Compound  Space group  Case  Theory  Result  measured
orthorhombic Fe5Co3  Cmmm  -  PBE  density of states within about 0.2 eV of the Fermi level 0.653 states/eV per atom; spin polarisation near the Fermi level -46.98 %; largest spin moment on one atom 2.614 μB  -
zincite (zinc(II) oxide)  -  uniaxial [1-100] strain of -1.6%  HSE06@PBE  calculated smallest direct gap 2.438 eV  unstrained ZnO (P63mc): band gap = 3.2 eV (300 K)